First-principles data

Q: What does r²SCAN + T-matrix and Boltzmann transport give for Mo on C's site in 3C-SiC [F-43m] (charge +2, Mo relaxed off the site, no free-carrier scattering) (remark: this method missed its lab check on dopants that give free carriers; the defect's scattering is probably a little low; may not be converged in the phonon mesh)?
A: The 300 K lattice thermal conductivity at a defect density of 1E17 cm-3 is 500 W/m-K, the lattice component of the thermal conductivity at room temperature with 1 × 10¹⁸ defects per cm³ is 466 W/m-K, the phonon contribution to the thermal conductivity at room temperature with 1 × 10¹⁹ defects per cm³ is 344 W/m-K and the κL at room temperature with 1 × 10²⁰ defects/cm³ is 161 W/m-K.